DFT results

## Li$_{3}$FeN$_{2}$ (Ibam), transition: Néel
r²SCAN linear response results
mean-field Néel temperature T_N from linear-response theory: 2690 K
linear-response Curie–Weiss temperature Θ$_{CW}$: -3264 K
width of the magnon spectrum calculated by linear response: 326 meV
spin-wave velocity v$_{sw}$ from linear-response theory: 120.1 km s⁻¹